compound & space group & theory & polycrystalline shear modulus in the Voigt-Reuss-Hill approximation [GPa] & aggregate Young's modulus Y (VRH) [GPa] & Voigt-Reuss-Hill Poisson ratio ν_VRH & longitudinal acoustic velocity (polycrystalline average) [km/s] & transverse acoustic velocity vT in polycrystalline form [km/s] & Debye characteristic temperature from elastic data [K] \\
\hline
MgPb4S4Se & C2/m & PET-OMAD-S (machine-learned potential) & 27.45 & 69.38 & 0.264 & 3.460 & 1.960 & 223.0 \\